{"formula": "K6Gd4O9", "sg": "P2/m", "xc": "r2SCAN", "ΔHf [eV per atom]": -2.60}
{"formula": "KAgThCl₆", "sg": "P6̄", "xc": "r²SCAN+rVV10", "D_calc [g/cm^3]": 4.46, "E_coh per atom [eV per atom]": 4.14}